First-principles data

3C-SiC (space group F-43m) doped with 1.5×10²¹ cm⁻³ V occupying 3.12% of the C sites, periodic dopant array, charge state q = 0, cell fixed to the undoped r2SCAN lattice, local symmetry 3m, no SOC by TASK on r²SCAN geometries (remark: not checked against measurements; the valence band edge is ill-defined) => calculated mean energy of the minority-spin V d level in the gap (above the valence band edge) 0.950 eV, calculated bottom of the minority-spin V d level in the gap (above the valence band edge) 0.75 eV, calculated top of the minority-spin V d level in the gap (above the valence band edge) 1.10 eV, filling of the minority-spin V d level in the gap 100 %, share on V of the minority-spin V d level in the gap 40 %